Calculated properties

Within CCSD(T)//ωB97X-D3(BJ), Br atom loss from gaseous TiBr₂ to form TiBr (remark: not checked against measurements) is found to have a bond dissociation energy (BDE) at 0 K of 4.50 eV.
Within r²SCAN-D4//ωB97X-D3(BJ), the gas-phase dissociation BMeCl2 → BCl2 + CH3 (remark: not checked against measurements) is found to have a bond dissociation energy (BDE) at 0 K of 4.17 eV.
Within B2GP-PLYP-D3(BJ)//ωB97X-D3(BJ), the gas-phase dissociation tBuNH2 → NHtBu + H (parent molecule: tert-butylamine) (remark: not checked against measurements) is found to have a bond dissociation energy (BDE) at 0 K of 4.18 eV.
Within ωB97M-V//ωB97X-D3(BJ), cleavage of the NbCl₅–H₂O bond in gas-phase NbCl₅(OH₂) (remark: not checked against measurements) is found to have a bond dissociation energy (BDE) at 0 K of 0.66 eV.
Within ωB97M-V//ωB97X-D3(BJ), the gas-phase dissociation SiMeF → SiMe + F (remark: not checked against measurements) is found to have a bond dissociation energy (BDE) at 0 K of 6.39 eV.
Within r²SCAN-D4//ωB97X-D3(BJ), O atom loss from gaseous WOCl₃ to form WCl₃ (remark: not checked against measurements) is found to have a bond dissociation energy (BDE) at 0 K of 7.24 eV.
Within r²SCAN-D4//ωB97X-D3(BJ), the gas-phase dissociation BCl2(OPh) → BCl(OPh) + Cl (remark: not checked against measurements) is found to have a bond dissociation energy (BDE) at 0 K of 5.01 eV.
Within PBE0-D3(BJ)//ωB97X-D3(BJ), the gas-phase dissociation InH(NEt2) → In(NEt2) + H (remark: not checked against measurements) is found to have a bond dissociation energy (BDE) at 0 K of 1.02 eV.
cleavage of the MoCl₂–CO bond in gas-phase MoCl₂(CO) was studied in r²SCAN-D4//ωB97X-D3(BJ) (remark: not checked against measurements; a ground state's spin is unsure), where its bond dissociation energy (BDE) at 0 K equals 1.31 eV.
Within PBE0-D3(BJ)//ωB97X-D3(BJ), cleavage of the TaCl₄–NH₂ bond in gas-phase TaCl₄(NH₂) (remark: not checked against measurements) is found to have a bond dissociation energy (BDE) at 0 K of 3.58 eV.
the gas-phase dissociation LaH(OMe)2 → LaH(OMe) + OCH3 was studied in B2GP-PLYP-D3(BJ)//ωB97X-D3(BJ) (remark: not checked against measurements), where its bond dissociation energy (BDE) at 0 K equals 4.79 eV.
Within PBE0-D3(BJ)//ωB97X-D3(BJ), the gas-phase dissociation AlCl3(SMe2) → AlCl3 + Me2S (remark: not checked against measurements) is found to have a bond dissociation energy (BDE) at 0 K of 1.34 eV.
Cl atom loss from gaseous NbF₂Cl to form NbF₂ was studied in PBE0-D3(BJ)//ωB97X-D3(BJ) (remark: not checked against measurements), where its bond dissociation energy (BDE) at 0 K equals 4.36 eV.
the gas-phase dissociation ZnCl(NMe2) → Zn(NMe2) + Cl was studied in ωB97M-V//ωB97X-D3(BJ) (remark: not checked against measurements), where its bond dissociation energy (BDE) at 0 K equals 4.62 eV.
O atom loss from gaseous SO₃ to form SO₂ was studied in B2GP-PLYP-D3(BJ)//ωB97X-D3(BJ) (remark: not checked against measurements), where its bond dissociation energy (BDE) at 0 K equals 3.38 eV.
Within ωB97M-V//ωB97X-D3(BJ), cleavage of the Cd(OH)–OH bond in gas-phase Cd(OH)₂ (remark: not checked against measurements) is found to have a bond dissociation energy (BDE) at 0 K of 3.53 eV.
Within r²SCAN-D4//ωB97X-D3(BJ), the gas-phase dissociation WCp(CO) → W(CO) + Cp (remark: not checked against measurements; a ground state's spin is unsure) is found to have a bond dissociation energy (BDE) at 0 K of 4.41 eV.
Within r²SCAN-D4//ωB97X-D3(BJ), Cl atom loss from gaseous AlCl₂(OH₂) to form AlCl(OH₂) (remark: not checked against measurements) is found to have a bond dissociation energy (BDE) at 0 K of 3.85 eV.
the gas-phase dissociation SnH2(CF3) → SnH2 + CF3 was studied in PBE0-D3(BJ)//ωB97X-D3(BJ) (remark: not checked against measurements), where its bond dissociation energy (BDE) at 0 K equals 1.62 eV.
F atom loss from gaseous HCOF to form HCO was studied in CCSD(T)//ωB97X-D3(BJ) (remark: not checked against measurements), where its bond dissociation energy (BDE) at 0 K equals 5.11 eV.
cleavage of the MoBr–CO bond in gas-phase MoBr(CO) was studied in r²SCAN-D4//ωB97X-D3(BJ) (remark: not checked against measurements), where its bond dissociation energy (BDE) at 0 K equals 1.65 eV.
Within PBE0-D3(BJ)//ωB97X-D3(BJ), the gas-phase dissociation BMe2I → BMeI + CH3 (remark: not checked against measurements) is found to have a bond dissociation energy (BDE) at 0 K of 4.33 eV.
Within ωB97M-V//ωB97X-D3(BJ), F atom loss from gaseous CHFI₂ to form CHI₂ (remark: not checked against measurements) is found to have a bond dissociation energy (BDE) at 0 K of 4.47 eV.
the gas-phase dissociation MoO2(NMe2) → MoO2 + NMe2 was studied in PBE0-D3(BJ)//ωB97X-D3(BJ) (remark: not checked against measurements), where its bond dissociation energy (BDE) at 0 K equals 3.79 eV.